Simulation summary

Formula & Space group & System & Theory & Remark & Result \\
\hline
YCu4In & F-43m & r2SCAN structure & HSE06 + Boltzmann transport with a constant mean free path & the same calculation in r2SCAN missed its lab check; its Fermi surface is small, so slight doping could change this greatly & apparent Hall density at T = 295 K based on the magnitude of the average RH 0.0215 ×10²² cm⁻³; Hall mobility per nanometre of carrier mean free path (T = 295 K) 4.53 cm²/Vs \\
Ba3Pb5 & No. 63 & after r2SCAN structural relaxation, unit cell with b < a < c & LAK + Boltzmann transport with a constant mean free path & the same calculation in r2SCAN missed its lab check & apparent Hall density at T = 295 K based on the magnitude of the average RH 4.14 ×10²² cm⁻³; Hall mobility per nanometre of carrier mean free path (T = 295 K) 0.390 cm²/Vs \\
HfRuSi & Ima2 & r2SCAN structure, axes c < a < b & LAK + Boltzmann transport with a constant mean free path & the same calculation in r2SCAN missed its lab check; so anisotropic that a polycrystal's value can lie far from the mean & apparent Hall density at T = 295 K based on the magnitude of the average RH 1.20 ×10²² cm⁻³; Hall mobility per nanometre of carrier mean free path (T = 295 K) 1.62 cm²/Vs \\
ε-HfH2 & I4/mmm & r2SCAN structure & r2SCAN + SOC + Boltzmann transport with a constant mean free path & the same calculation in r2SCAN missed its lab check & apparent Hall density at T = 295 K based on the magnitude of the average RH 1.31 ×10²² cm⁻³; Hall mobility per nanometre of carrier mean free path (T = 295 K) 2.11 cm²/Vs \\
CoAs2 (cobalt diarsenide) & No. 58 & relaxed using the r2SCAN functional, c the shortest axis and b the longest & r2SCAN + SOC + Boltzmann transport with a constant mean free path & the same calculation in r2SCAN missed its lab check; so anisotropic that a polycrystal's value can lie far from the mean & apparent Hall density at T = 295 K based on the magnitude of the average RH 15.4 ×10²² cm⁻³; Hall mobility per nanometre of carrier mean free path (T = 295 K) 0.174 cm²/Vs \\
monoclinic Ni4B3 & - & after r2SCAN structural relaxation, unit cell with b < a < c & r2SCAN + Boltzmann transport with a constant mean free path & this method missed its lab check; the bands' parts of the mean Hall coefficient nearly cancel, so unequal scattering could change even its sign & apparent Hall density at T = 295 K based on the magnitude of the average RH 5.40 ×10²² cm⁻³; Hall mobility per nanometre of carrier mean free path (T = 295 K) 0.716 cm²/Vs \\
SrPdIn2 & No. 63 & crystal structure from r2SCAN, cell edges a, c, b in order of increasing length & LAK + Boltzmann transport with a constant mean free path & the same calculation in r2SCAN missed its lab check & apparent Hall density at T = 295 K based on the magnitude of the average RH 5.09 ×10²² cm⁻³; Hall mobility per nanometre of carrier mean free path (T = 295 K) 0.658 cm²/Vs \\
Sc3GaC & Pm-3m & r2SCAN structure & HSE06 + Boltzmann transport with a constant mean free path & the same calculation in r2SCAN missed its lab check; its Fermi surface is small, so slight doping could change this greatly & apparent Hall density at T = 295 K based on the magnitude of the average RH 0.0356 ×10²² cm⁻³; Hall mobility per nanometre of carrier mean free path (T = 295 K) 7.44 cm²/Vs \\
MoGe2 & Pnma & r2SCAN structure, axes b < a < c & HSE06 + Boltzmann transport with a constant mean free path & the same calculation in r2SCAN missed its lab check; its Fermi surface is small, so slight doping could change this greatly & apparent Hall density at T = 295 K based on the magnitude of the average RH 0.535 ×10²² cm⁻³; Hall mobility per nanometre of carrier mean free path (T = 295 K) 0.657 cm²/Vs \\
YRuSi & No. 62 & after r2SCAN structural relaxation, unit cell with b < a < c & HSE06 + Boltzmann transport with a constant mean free path & the same calculation in r2SCAN missed its lab check; so anisotropic that a polycrystal's value can lie far from the mean & apparent Hall density at T = 295 K based on the magnitude of the average RH 0.759 ×10²² cm⁻³; Hall mobility per nanometre of carrier mean free path (T = 295 K) 4.44 cm²/Vs \\
B11 TiAu & No. 129 & structure optimized with r2SCAN & PBEsol + Boltzmann transport with a constant mean free path & the same calculation in r2SCAN missed its lab check; so anisotropic that a polycrystal's value can lie far from the mean & apparent Hall density at T = 295 K based on the magnitude of the average RH 10.3 ×10²² cm⁻³; Hall mobility per nanometre of carrier mean free path (T = 295 K) 0.434 cm²/Vs \\
Ca3Ni7B2 & No. 166 & structure optimized with r2SCAN & PBEsol + Boltzmann transport with a constant mean free path & the same calculation in r2SCAN missed its lab check; so anisotropic that a polycrystal's value can lie far from the mean & apparent Hall density at T = 295 K based on the magnitude of the average RH 0.784 ×10²² cm⁻³; Hall mobility per nanometre of carrier mean free path (T = 295 K) 2.26 cm²/Vs \\
NiAs-type CuSn & - & structure optimized with r2SCAN & PBEsol + Boltzmann transport with a constant mean free path & the same calculation in r2SCAN missed its lab check & apparent Hall density at T = 295 K based on the magnitude of the average RH 9.80 ×10²² cm⁻³; Hall mobility per nanometre of carrier mean free path (T = 295 K) 0.708 cm²/Vs \\
YPdPb & No. 189 & structure optimized with r2SCAN & LAK + Boltzmann transport with a constant mean free path & the same calculation in r2SCAN missed its lab check; so anisotropic that a polycrystal's value can lie far from the mean & apparent Hall density at T = 295 K based on the magnitude of the average RH 0.668 ×10²² cm⁻³; Hall mobility per nanometre of carrier mean free path (T = 295 K) 3.53 cm²/Vs \\
Mg3Ir & No. 185 & structure optimized with r2SCAN & r2SCAN + SOC + Boltzmann transport with a constant mean free path & the same calculation in r2SCAN missed its lab check; the mean Hall coefficient's sign depends on the scattering that is assumed & apparent Hall density at T = 295 K based on the magnitude of the average RH 20.4 ×10²² cm⁻³; Hall mobility per nanometre of carrier mean free path (T = 295 K) 0.168 cm²/Vs \\
NbRuP & No. 62 & after r2SCAN structural relaxation, unit cell with b < a < c & HSE06 + Boltzmann transport with a constant mean free path & the same calculation in r2SCAN missed its lab check; so anisotropic that a polycrystal's value can lie far from the mean & apparent Hall density at T = 295 K based on the magnitude of the average RH 2.97 ×10²² cm⁻³; Hall mobility per nanometre of carrier mean free path (T = 295 K) 0.468 cm²/Vs \\
Y2MgGe2 & P4/mbm & r2SCAN structure & r2SCAN + SOC + Boltzmann transport with a constant mean free path & the same calculation in r2SCAN missed its lab check & apparent Hall density at T = 295 K based on the magnitude of the average RH 1.49 ×10²² cm⁻³; Hall mobility per nanometre of carrier mean free path (T = 295 K) 1.18 cm²/Vs \\
La3Sn5 & No. 63 & after r2SCAN structural relaxation, unit cell with b < a < c & r2SCAN + Boltzmann transport with a constant mean free path & this method missed its lab check & apparent Hall density at T = 295 K based on the magnitude of the average RH 1.10 ×10²² cm⁻³; Hall mobility per nanometre of carrier mean free path (T = 295 K) 2.09 cm²/Vs \\
TlMo3Te3 & No. 176 & structure optimized with r2SCAN & r2SCAN + SOC + Boltzmann transport with a constant mean free path & the same calculation in r2SCAN missed its lab check; without dispersion, so weakly bound layers or chains may lie too far apart; its Fermi surface is small, so slight doping could change this greatly; so anisotropic that a polycrystal's value can lie far from the mean; numerically unsure, as it hardly conducts in one direction & apparent Hall density at T = 295 K based on the magnitude of the average RH 0.0161 ×10²² cm⁻³ \\
KHg2-type SrAl2 & - & crystal structure from r2SCAN, cell edges a, c, b in order of increasing length & LAK + Boltzmann transport with a constant mean free path & the same calculation in r2SCAN missed its lab check; so anisotropic that a polycrystal's value can lie far from the mean & apparent Hall density at T = 295 K based on the magnitude of the average RH 0.717 ×10²² cm⁻³; Hall mobility per nanometre of carrier mean free path (T = 295 K) 1.32 cm²/Vs \\
B32 LiGa & - & structure optimized with r2SCAN & r2SCAN + Boltzmann transport with a constant mean free path & this method missed its lab check; may not be converged; the bands' parts of the mean Hall coefficient nearly cancel, so unequal scattering could change even its sign & apparent Hall density at T = 295 K based on the magnitude of the average RH 0.721 ×10²² cm⁻³; Hall mobility per nanometre of carrier mean free path (T = 295 K) 1.10 cm²/Vs \\
TiRuSi & No. 46 & relaxed using the r2SCAN functional, c the shortest axis and b the longest & LAK + Boltzmann transport with a constant mean free path & the same calculation in r2SCAN missed its lab check; so anisotropic that a polycrystal's value can lie far from the mean & apparent Hall density at T = 295 K based on the magnitude of the average RH 2.37 ×10²² cm⁻³; Hall mobility per nanometre of carrier mean free path (T = 295 K) 0.738 cm²/Vs \\
Lu2Pd2In & No. 127 & structure optimized with r2SCAN & HSE06 + Boltzmann transport with a constant mean free path & the same calculation in r2SCAN missed its lab check & apparent Hall density at T = 295 K based on the magnitude of the average RH 1.31 ×10²² cm⁻³; Hall mobility per nanometre of carrier mean free path (T = 295 K) 2.02 cm²/Vs \\
CuSe2 (copper diselenide) & No. 205 & structure optimized with r2SCAN & PBEsol + Boltzmann transport with a constant mean free path & the same calculation in r2SCAN missed its lab check & apparent Hall density at T = 295 K based on the magnitude of the average RH 3.23 ×10²² cm⁻³; Hall mobility per nanometre of carrier mean free path (T = 295 K) 1.27 cm²/Vs \\